{"formula": "Sr2CrNpO6", "sg": "P-1", "xc": "r2SCAN+U", "field gradient Vzz (Sr) [×10²¹ V/m²]": -3.80, "field gradient's asymmetry (Sr)": 0.43, "quadrupole coupling size (Sr) [MHz]": 28.0, "highest NQR line (Sr) [MHz]": 4.60, "field gradient Vzz (Cr) [×10²¹ V/m²]": -0.46, "field gradient's asymmetry (Cr)": 0.51}